{"formula": "(111)-cut slab of r-phase (R3) HfO2 with 5 cationic layers and vacuum on both sides", "case": "indexed on a 5.1 × 5.1 × 5.1 Å cell, with 1 × (OH⁻ added on the positive face and H⁺ added on the negative face) per 44 Å² cell, faces named by its polarization as cut", "xc": "r2SCAN+rVV10", "remark": "not checked against measurements; the film left that phase as it relaxed, and what it became depends on the search", "surface excess stress per side of the slab, parallel to the 7.13 Å cell axis (negative if compressive) [N/m]": 4.18, "half the slab's total excess 2D stress perpendicular to the 7.13 Å lattice vector (tensile positive) [N/m]": -2.52, "absolute excess shear stress per surface along the 7.13 Å lattice vector [N/m]": 0.04}